NbS8SnW2 (P3m1, no. 156), V_W (q = 0) defect (site 2 of 2), 36 atoms per supercell by mBEEF → density of states within about 0.4 eV of the Fermi level 0.247 states/eV per atom
Fe3Co4 (I4/mmm), neutral Co vacancy (14-fold site), 35-atom cell, Fe-rich by MS-B86bl (remark: doubtful: it includes the strain energy of another functional's geometry) → defect formation energy 1.86 eV